Simulation summary

[r²SCAN] Hf1 K1 Li1 O3 [Cmcm, orthorhombic]: electron mass parallel to the c-axis = 0.47 m_e, electron effective mass along the a axis = 0.76 m_e